crystal, space group, case, method, E_vac − E_CBM [eV]
tetragonal GaAl2P2Sb, "I-4m2, no. 119", "(100) surface, 4.0 Å thick film", HLE16, 4.33
tetragonal InAl2NP2, "I-4m2, no. 119", "(100) surface, 7.5 Å thick film", r2SCAN+SOC, 3.97